First-principles data

GeNi4Si3 (Pm), at 16 gigapascals by DFT-r2SCAN (remark: doubtful) → DOS(EF) 0.216 states/eV per atom
Al2Si2Y (P-3m1), at 2 gigapascals by DFT-PBEsol → DOS(EF) 0.320 states/eV per atom
AlCo2Cu2In (P-6m2) by DFT (LDA) → DOS(EF) 0.649 states/eV per atom, spin polarization near EF -33.29 %, max. atomic spin moment ms 0.904 μB
COPbV (P3m1) by DFT-PBE → DOS(EF) 0.180 states/eV per atom, Fermi velocity averaged over the Fermi surface 5.593 10⁵ m/s
AuC2GaMn6 (P4/mmm), +0.5% equibiaxial strain in (100) by optB88-vdW → DOS(EF) 0.697 states/eV per atom, spin polarization near EF -44.32 %, max. atomic spin moment ms 2.977 μB
AsPSiZn (R3m), -3% (0001) biaxial strain, out-of-plane dimension fixed by DFT-PBE → DOS(EF) 0.316 states/eV per atom, Fermi velocity averaged over the Fermi surface 4.740 10⁵ m/s, energy difference ΔE with respect to the unstrained lattice 20.75 meV/atom, mean in-plane stress σ∥ (positive = tensile) -5.450 GPa
CaGa2 (P6/mmm), initially P6/mmm by DFT-PBE → DOS(EF) 0.423 states/eV per atom, Fermi velocity averaged over the Fermi surface 7.272 10⁵ m/s
Cu2NiPt (C2/m), -1.5% equibiaxial strain in (010) by DFT-PBE → DOS(EF) 0.590 states/eV per atom, Fermi velocity averaged over the Fermi surface 4.587 10⁵ m/s, energy difference ΔE with respect to the unstrained lattice 5.512 meV/atom, mean in-plane stress σ∥ (positive = tensile) -4.852 GPa
CdO2Zn (P4/mmm) by DFT-PBEsol → DOS(EF) 0.058 states/eV per atom
AsBBiP (R3m) by DFT-r2SCAN → DOS(EF) 0.170 states/eV per atom
VN (P63mc), +1% biaxial strain in the (0001) plane by SCAN → DOS(EF) 0.477 states/eV per atom, Fermi velocity averaged over the Fermi surface 2.448 10⁵ m/s
rock-salt HV by DFT-PBE → DOS(EF) 0.806 states/eV per atom, Fermi velocity averaged over the Fermi surface 3.008 10⁵ m/s